First-principles data

At the DFT (r2SCAN) level, a two-dimensional crystal of HfSn₃Te₂S₆ shows a nearest-neighbor distance averaged over all atoms of 2.604 angstrom, a vertical distance between the top and bottom atoms of 3.965 angstrom, a unit-cell parameter a of 3.746 angstrom, a cell parameter along the b axis of 13.14 angstrom, an average distance between S and its 3 nearest neighbours of 2.583 angstrom and an average distance between Te and its 3 nearest neighbours of 2.917 angstrom.
According to PBE+D3(BJ), a sheet of NiClI [R3m] (1 layer) has a nearest-neighbor distance averaged over all atoms of 2.537 angstrom, a vertical distance between the top and bottom atoms of 2.826 angstrom and a unit-cell parameter a of 3.712 angstrom.
At the DFT (PBEsol) level, the (11-20) surface of ZnFeTe2 [P-3m1] (6.3 Å film) (remark: doubtful) shows a nearest-neighbor distance averaged over all atoms of 2.520 angstrom, an extent of the slab's atomic coordinates along the surface normal of 4.292 angstrom and a shortest nearest-neighbor distance of 2.452 angstrom.
According to DFT (PBEsol), Y₂HfSiO₇(010) [Cm, no. 8] (4.6 Å thick film) has a nearest-neighbor distance averaged over all atoms of 1.848 angstrom, an extent of the slab's atomic coordinates along the surface normal of 3.384 angstrom and a shortest nearest-neighbor distance of 1.623 angstrom.
At the DFT (PBEsol) level, a (112̄0) slab of MnBi (manganese bismuth) [P6₃/mmc, no. 194] (8.4 Å thick film) shows a nearest-neighbor distance averaged over all atoms of 2.784 angstrom, an extent of the slab's atomic coordinates along the surface normal of 6.516 angstrom and a shortest nearest-neighbor distance of 2.783 angstrom.
At the DFT (PBE) level, ordered InP₀.₄As₀.₄Sb₀.₂(100) [Imm2, no. 44] (6.6 Å thick film) shows a nearest-neighbor distance averaged over all atoms of 2.628 angstrom, an extent of the slab's atomic coordinates along the surface normal of 5.280 angstrom and a shortest nearest-neighbor distance of 2.549 angstrom.
At the DFT (PBE) level, LaBiAl₂O₆(100) [I4̄2m, no. 121] (5.4 Å thick film) shows a nearest-neighbor distance averaged over all atoms of 1.925 angstrom, an extent of the slab's atomic coordinates along the surface normal of 4.455 angstrom and a shortest nearest-neighbor distance of 1.770 angstrom.
At the DFT (PBE) level, a (010) slab of mattagamite (cobalt ditelluride) (15.7 Å thick film) shows a nearest-neighbor distance averaged over all atoms of 2.536 angstrom, an extent of the slab's atomic coordinates along the surface normal of 14.58 angstrom and a shortest nearest-neighbor distance of 2.446 angstrom.
At the DFT (PBE) level, TaTi(110) [Pm3̄m, no. 221] (6.9 Å thick film) shows a nearest-neighbor distance averaged over all atoms of 2.740 angstrom, an extent of the slab's atomic coordinates along the surface normal of 4.472 angstrom and a shortest nearest-neighbor distance of 2.710 angstrom.
At the DFT (r2SCAN) level, a two-dimensional crystal of Sn₂GeTe₅Se shows a nearest-neighbor distance averaged over all atoms of 2.806 angstrom, a vertical distance between the top and bottom atoms of 3.577 angstrom, a unit-cell parameter a of 3.992 angstrom, a cell parameter along the b axis of 20.71 angstrom, an average distance between Se and its 3 nearest neighbours of 2.689 angstrom and an average distance between Te and its 3 nearest neighbours of 2.905 angstrom.
At the DFT (PBEsol) level, WGeSi(001) [Cmcm, no. 63] (4.6 Å thick film) shows a nearest-neighbor distance averaged over all atoms of 2.562 angstrom, an extent of the slab's atomic coordinates along the surface normal of 3.200 angstrom and a shortest nearest-neighbor distance of 2.527 angstrom.
According to DFT (PBE), ordered Sc₀.₆Al₀.₄N(010) [Immm, no. 71] (8.9 Å thick film) has a nearest-neighbor distance averaged over all atoms of 2.114 angstrom, an extent of the slab's atomic coordinates along the surface normal of 6.694 angstrom and a shortest nearest-neighbor distance of 2.087 angstrom.
According to DFT (PBEsol), the (10-10) surface of Mo3CP2 [R32] (7.8 Å film) has a nearest-neighbor distance averaged over all atoms of 2.225 angstrom, an extent of the slab's atomic coordinates along the surface normal of 6.843 angstrom and a shortest nearest-neighbor distance of 1.975 angstrom.
At the DFT (PBEsol) level, a (100)-oriented film of CdAl₂ (film thickness ~7 Å, {110}-oriented with respect to the parent cubic axes, Li in place of the outermost Cd) shows a nearest-neighbor distance averaged over all atoms of 2.807 angstrom, a vertical distance between the top and bottom atoms of 5.959 angstrom and a distance from a substituted site to the nearest host atom in the film of 2.958 angstrom.
At the DFT (PBEsol) level, a (110) slab of NiSi₂ (nickel disilicide) [Fm3̄m, no. 225] (15.2 Å thick film) shows a nearest-neighbor distance averaged over all atoms of 2.298 angstrom, an extent of the slab's atomic coordinates along the surface normal of 13.35 angstrom and a shortest nearest-neighbor distance of 2.252 angstrom.
At the DFT (PBEsol) level, BaAg₂TiSe₄(010) [I222, no. 23] (11.2 Å thick film) shows a nearest-neighbor distance averaged over all atoms of 2.539 angstrom, an extent of the slab's atomic coordinates along the surface normal of 10.84 angstrom and a shortest nearest-neighbor distance of 2.379 angstrom.
At the DFT (PBEsol) level, TiNbGe₂(010) [Cmmm, no. 65] (7.0 Å thick film) shows a nearest-neighbor distance averaged over all atoms of 2.607 angstrom, an extent of the slab's atomic coordinates along the surface normal of 4.721 angstrom and a shortest nearest-neighbor distance of 2.594 angstrom.
At the PBE+D3(BJ) level, a two-dimensional crystal of BiSbTe₃ [P2₁/m, no. 11] (2 monolayers) shows a nearest-neighbor distance averaged over all atoms of 3.024 angstrom, a vertical distance between the top and bottom atoms of 17.57 angstrom and a mean spacing of neighbouring layers of 10.11 angstrom.
At the DFT (LDA) level, CuPt-ordered GaP₀.₅As₀.₅(112̄0) [R3m, no. 160] (3.9 Å thick film) shows a nearest-neighbor distance averaged over all atoms of 2.300 angstrom, an extent of the slab's atomic coordinates along the surface normal of 2.547 angstrom and a shortest nearest-neighbor distance of 2.265 angstrom.
According to DFT (LDA), a (100) slab of titanium dioxide(B) [C2/m, no. 12] (11.6 Å thick film) has a nearest-neighbor distance averaged over all atoms of 1.829 angstrom, an extent of the slab's atomic coordinates along the surface normal of 10.03 angstrom and a shortest nearest-neighbor distance of 1.726 angstrom.
According to DFT (PBE), SrLaBi(100) [I4/mmm, no. 139] (7.3 Å thick film) has a nearest-neighbor distance averaged over all atoms of 3.399 angstrom, an extent of the slab's atomic coordinates along the surface normal of 6.036 angstrom and a shortest nearest-neighbor distance of 3.241 angstrom.
According to DFT (PBE), a (110) slab of InN (indium nitride) [F4̄3m, no. 216] (5.3 Å thick film) has a nearest-neighbor distance averaged over all atoms of 2.112 angstrom, an extent of the slab's atomic coordinates along the surface normal of 3.689 angstrom and a shortest nearest-neighbor distance of 2.083 angstrom.
At the DFT (LDA) level, TiTaSi₄(100) [Pmma, no. 51] (7.1 Å thick film) shows a nearest-neighbor distance averaged over all atoms of 2.449 angstrom, an extent of the slab's atomic coordinates along the surface normal of 5.641 angstrom and a shortest nearest-neighbor distance of 2.336 angstrom.
According to DFT (PBEsol), a (110)-oriented film of AlCu (~14 Å thick, outermost Al replaced by In) has a nearest-neighbor distance averaged over all atoms of 2.549 angstrom, a vertical distance between the top and bottom atoms of 13.18 angstrom and a distance from a substituted site to the nearest host atom in the film of 2.677 angstrom.
According to DFT (PBEsol), ordered Zr₀.₅Ti₀.₅Sn(100) [Pmn2₁, no. 31] (6.3 Å thick film) has a nearest-neighbor distance averaged over all atoms of 2.803 angstrom, an extent of the slab's atomic coordinates along the surface normal of 4.772 angstrom and a shortest nearest-neighbor distance of 2.724 angstrom.
At the DFT (PBEsol) level, a (001)-oriented film of Rh₂Al₉ (~9 Å thick, outermost Al replaced by Pt) shows a nearest-neighbor distance averaged over all atoms of 2.420 angstrom, a vertical distance between the top and bottom atoms of 6.964 angstrom and a distance from a substituted site to the nearest host atom in the film of 2.397 angstrom.
According to DFT (PBE), D1a WNi₄(001) (3.6 Å thick film) has a nearest-neighbor distance averaged over all atoms of 2.401 angstrom, an extent of the slab's atomic coordinates along the surface normal of 1.725 angstrom and a shortest nearest-neighbor distance of 2.401 angstrom.
At the DFT (PBE) level, ordered Hf₀.₅Zr₀.₅Si(100) [P2₁/m, no. 11] (15.9 Å thick film) shows a nearest-neighbor distance averaged over all atoms of 2.613 angstrom, an extent of the slab's atomic coordinates along the surface normal of 14.36 angstrom and a shortest nearest-neighbor distance of 2.474 angstrom.
At the DFT (PBE) level, Cd₃SSeTe(010) [Cm, no. 8] (4.4 Å thick film) shows a nearest-neighbor distance averaged over all atoms of 2.565 angstrom, an extent of the slab's atomic coordinates along the surface normal of 3.241 angstrom and a shortest nearest-neighbor distance of 2.486 angstrom.
According to DFT (PBE), tetragonal tungsten disilicide(001) (11.8 Å thick film) has a nearest-neighbor distance averaged over all atoms of 2.574 angstrom, an extent of the slab's atomic coordinates along the surface normal of 10.35 angstrom and a shortest nearest-neighbor distance of 2.546 angstrom.
According to DFT (PBE), indium antimonide-I(110) (7.0 Å thick film) has a nearest-neighbor distance averaged over all atoms of 2.869 angstrom, an extent of the slab's atomic coordinates along the surface normal of 5.234 angstrom and a shortest nearest-neighbor distance of 2.856 angstrom.
At the DFT (PBEsol) level, ordered Ga₀.₆Al₀.₄P₀.₆As₀.₄(100) [Imm2, no. 44] (5.9 Å thick film) shows a nearest-neighbor distance averaged over all atoms of 2.369 angstrom, an extent of the slab's atomic coordinates along the surface normal of 4.469 angstrom and a shortest nearest-neighbor distance of 2.334 angstrom.